When the point defect Ga_Al in VMoMnFeAl (R3m, No. 160) (1 in 7) is calculated with HISS, the DOS within ~0.4 eV of EF is 0.366 states/eV per atom.